DFT results

| formula | case | method | remark | relaxation energy in charge state +2, from the equilibrium geometry of charge state +1 [eV] | S (q = +2, from the q = +1 geometry) | ħΩ (charge +2, +2/+1 configuration coordinate) [meV] | ħΩ (charge +1, +2/+1 configuration coordinate) [meV] |
|---|---|---|---|---|---|---|---|
| monoclinic hafnium(IV) oxide | F–H complex (F<sub>O</sub>–H<sub>i</sub>), 3-coordinate O site, mean O–Hf bond length 2.08 Å, spin-only moments 0 μB (charge +2) and 1 μB (charge +1) | DD-r2SCAN | one charge is never the lowest (negative U); the pair isn't bound at some charges; such values missed their lab check | 1.12 | 28 | 33 | 31 |